ZnCu2SiSe2Te2 (No. 42) by LAK (remark: doubtful: it includes the strain energy of another functional's geometry) → formation energy -0.35 eV/atom
CoLaGe2 (No. 63) by PET-OMat-S (machine-learned potential) → formation energy -0.68 eV/atom